Simulation summary

Task: estimate the r2SCAN result for Ir2RuY5 (space group Pbam).
Answer: reflectance at 450 nm 54 %, reflectance at 550 nm 52 %, reflectance at 633 nm 52 % and reflectance at 650 nm 52 %

Q: What does r²SCAN+rVV10 give for Au4BaBi2Ca (space group R-3m)?
A: The reflectance at 450 nm is 45 %, the reflectance at 550 nm is 57 %, the reflectance at 633 nm is 64 % and the reflectance at 650 nm is 64 %.

Q: What does HSE06 give for As3SbSi2Zn2 (space group C2)?
A: The computed direct gap Eg^dir is 1.38 eV, the computed fundamental gap including spin–orbit effects is 1.28 eV and the computed direct band gap with SOC is 1.28 eV.

Task: estimate the r2SCAN result for Ba2HfN6P2 (space group R-3m).
Answer: magnitude of e²qQ/h at the N site 2.00 MHz and highest pure quadrupole resonance frequency of nitrogen 1.62 MHz

Q: What does r²SCAN+rVV10 give for C10H10AgBF4N4S (space group P2_12_12)?
A: The energy above hull (E_hull) is 227 meV per atom, the E_coh is 4.89 eV/atom and the crystallographic density Dx is 2.15 g/cc.

Task: estimate the r2SCAN result for La4Pd3Ge (space group Pmm2).
Answer: mean atomic volume 26.2 Å³/atom

Task: estimate the r²SCAN+rVV10 result for Ag2Br2CdCl2 (space group Pmn2_1).
Answer: average net Bader charge per Ag atom 0.52 e, average net Bader charge per Cd atom 1.09 e, average net Bader charge per Br atom -0.48 e and average net Bader charge per Cl atom -0.58 e

Q: What does r2SCAN give for NaBiSn2S4 (space group Fmm2)?
A: The opaque-surface solar absorptance α_sol is 58 %, the daylight transmittance of a 10 nm film is 28 %, the width of the energy range where the principal components of Re ε differ in sign is 0.00 eV and the absorptive part ε2 of the interband dielectric function averaged from 800 to 2500 nm is 6.7.